## monoclinic ZrO2 [P21/c], Pt on Zr's site, net spin 1 μB at charge -3 and 0 μB at charge -4, in a metastable form at charge -4
hybrid DFT (HSE06) results
remark: one charge is never the lowest (negative U); it has rearranged away from the named sites
ΔQ in the one-dimensional configuration coordinate diagram (-3/-4): 5.73 amu^½ Å
largest atomic displacement between the -3 and -4 charge states: 0.35 angstrom

## indium gallium oxide (amorphous, 1 In per 1 Ga), O atom (bonded to 1 In and 2 Ga; 3.70 Å from the defect) at an O vacancy (charge 0; the missing O was bonded to 3 In and 1 Ga; nearest metals In at 1.7 Å, Ga at 1.8 Å, In at 2.2 Å, In at 2.6 Å and Ga at 3.0 Å)
DFT (r2SCAN) results
remark: such values missed their lab check; a learned potential made the glass
oxygen-17 quadrupolar coupling C_Q: 3.60 MHz
EFG asymmetry parameter η: 0.88

## adsorbed CH3CNCH3 on Al-terminated Ni2Al3(10-11)
rev-vdW-DF2 results
remark: this method missed its lab check
ΔE_form with CH4, NH3 and H2 gases as the energy reference: 1.62 eV

## reaction Rh(CH2CHCHCH2)(Cp)* → Rh(CH2CHCCH2)(Cp)* + H* on Rh(111) precovered with 1.9 (Cp) per nm², simulation cell of 1.57 nm² in the surface plane
rev-vdW-DF2 results
remark: this method missed its lab check on clean surfaces' barriers; DFT didn't follow the whole path; it binds differently on the clean surface
change in apparent activation energy relative to the clean surface, both measured from the gas phase: 1.25 eV

## gaseous Mg(OH)(dmap), name: (1-dimethylamino-2-propoxo)(hydroxo)magnesium
ωB97M-V//ωB97X-D3(BJ) results
remark: not checked against measurements
IE_v: 8.77 eV
adiabatic ionization energy (rearranged cation): 8.04 eV

## zinc-blende ZnSe [F-43m], Ti on Zn's site, net spin 0 μB at charge +2 and 1 μB at charge +1
DFT (r2SCAN) results
remark: such values missed their lab check
FWHM at 0 K of the luminescence from electron capture by a centre of charge +2: 0.21 eV

## bare m-HfO2(-111) surface, C atom (bonded to O and Co, and to O of the surface) of intact adsorbed CoCp(CO)2, θ = 0.76 nm⁻²
r2SCAN ΔSCF on r2SCAN+rVV10 geometries results
remark: not checked against measurements
initial-state part of the C 1s shift (relative to C bonded to O and Co in gaseous CoCp(CO)2): 0.94 eV

## subsurface interstitial F under the Si-terminated IrSi(011) surface, axes b < a < c, 1.3 F atoms/nm², most stable site up to 2.15 Å deep
RPBE on rescaled rev-vdW-DF2 geometries results
remark: the same calculation in rev-vdW-DF2 missed its lab check on pure metals; a host atom moved far off its site
F absorption energy relative to gas-phase HF − ½ H2 (negative = exothermic): 2.80 eV
energy relative to adsorbed F: 4.26 eV

## HZO (HfZrO4) [Pc], Y_Hf–H_i, polar orthorhombic phase, Hf and Zr in alternate (001) planes, charge -1, spin 1/2, about C1 symmetry, nucleus: O with 1 H at 1.02 Å, 1 Hf at 2.11 Å, 1 Zr at 2.24 Å and 1 Y at 2.38 Å, 3.44 Å from the atom with the most spin
hybrid DFT (HSE06) results
remark: this charge is never the stable one
¹⁷O Fermi contact term: -86.3 MHz
¹⁷O dipolar hyperfine coupling T (A∥ = a_iso + 2T): -11.4 MHz
e²qQ/h for ¹⁷O: -6.21 MHz
EFG asymmetry parameter η: 0.43
spin density integrated over the atom's Voronoi cell: 0.071 electrons
local s-channel spin population (PAW-sphere projection): 0.009 electrons

## amorphous In-Ga-Zn-O (In:Ga:Zn = 2:3:1), O atom (bonded to 2 In, 1 Ga and 1 Zn; 3.22 Å from the defect) at an O vacancy holding one H (charge +1; as H on metal; the missing O was bonded to 1 In and 2 Ga; nearest metals Ga at 1.6 Å, In at 2.5 Å, Ga at 2.8 Å, Ga at 2.8 Å and In at 3.2 Å)
DFT (r2SCAN) results
remark: not checked against measurements; a learned potential made the glass; includes a lasting rearrangement of the glass; without the cell's charged background, about 0.2 eV higher per unit of positive charge; with the core hole its sign may differ
initial-state oxygen 1s core-electron binding energy minus its mean value in the film without defects: 0.29 eV
initial-state ΔBE(O 1s) vs. the same atom without the defect: 0.06 eV

## a-Zr2Al2O7, one Ar atom, at one cell's bottleneck, in a ring of 6 Zr and 6 O atoms, centred 1.05 Å from the nearest atom of the undisturbed glass, closest contact Ar to O 2.49 Å
PBE0-D3(BJ) on r2SCAN+rVV10 geometries results
remark: not checked against measurements; a learned potential made the glass; bonds of the glass change; one of the path's saddles is unconfirmed, so the barrier may be too low; a lower path may be missing
permeation activation energy E_P (maximum along the most favorable pathway through the glass, measured from the free gas): 6.70 eV
migration barrier from the lowest-energy site to the highest saddle point on the most favorable path through the glass: 4.82 eV

## H_i in the interfacial region of Si2N2O on Si(001), d = 1.0 Å into Si from interface 1, 1-fold Si coordination for q = +1, 1-fold for q = -1
HISS results
remark: one site in one model; one charge is only metastable; includes a wider rearrangement of the stack; its depth differs with its charge; the same calculation in HSE06 missed its lab check
E_t − E_v (+1/-1), Si: 2.40 eV